DFT results

At the HSE03 level, VAsF (Cmmm) shows a calculated bandgap energy of 0.0 eV. At the MACE-MPA-0 (machine-learned potential) level, Ga5AlP6 (P3m1) shows a volume per atom of 21 A^3/atom. At the MACE-MPA-0 (machine-learned potential) level, AuLiMgSn (F-43m) shows a polycrystalline shear modulus in the Voigt-Reuss-Hill approximation of 12.87 GPa, a Young's modulus (Voigt–Reuss–Hill average) of 36.08 GPa, a second-order elastic constant C<sub>11</sub> of 63.20 GPa, a second-order elastic constant C<sub>12</sub> of 60.35 GPa, a second-order elastic constant C<sub>44</sub> of 36.35 GPa and an isotropic Poisson ratio (VRH) of 0.402. At the DFT-PBEsol level, TlSe-type In<sub>0.5</sub>Ga<sub>0.5</sub>Se (+0.75% equibiaxial strain in (110)) shows an elastic strain energy of 0.545 meV per atom and an average in-plane stress (tensile positive) of 0.529 GPa.